Calculated properties

compound	system	theory	remark	free-surface segregation energy from an interstitial site in bulk NiSi2 (negative if bound) (solute on the NiSi2 fracture surface) [eV]
NiSi2(111)/3C-SiC(111) coincidence interface (Si/Si termination) containing interstitial N	one solute atom per 1.13 nm², matched at 9:13 surface cells, rotated by 13.9°, SiC strained by 2.9% and 2.9%	r²SCAN	not checked against measurements; an idealized interface, with no sites tried inside the SiC; the conductor would break within itself first	-1.01